a-SiO2 (4.1 OH/nm²), etch step (*O)2SiF2 + H(g) → (*O)SiHF2 + *O• (H• breaking the Si-O back bond, from the Si side; once the site has reacted with 1 HF), initial-state bond distances from one Si at the site: 1.57 and 1.58 Å to F, 1.60 and 1.61 Å to O, with the 1.61 Å bond breaking, surface cell of 1.45 nm² / HSE06-D3(BJ)//r²SCAN+rVV10 (remark: not checked against measurements; one patch of a glass that a learned potential made; one site of one small amorphous model; the surface is metastable, as it has a lower form) / adsorption energy before reaction (negative if bound) -0.03 eV / reaction energy (from the separated reactants to the product, at the best site found) 1.63 eV
Si(110) surface with each topmost Si atom bonded to one H atom, etch step H2O2(g) → H2O (near the surface, with no covalent bond to it) + O (on the site's own Si and its neighbour Si), with the surface's Si-Si parted (the first reaction of H2O2 near the Si-Si back bond of (*Si)(*SiH)SiF2; once the site has reacted with 1 HF), 1.25 nm² surface cell / HSE06-D3(BJ)//r²SCAN+rVV10 with a CCSD(T) cluster correction (remark: not checked against measurements) / adsorption energy before reaction (negative if bound) -0.29 eV / reaction energy (from the separated reactants to the product) -5.79 eV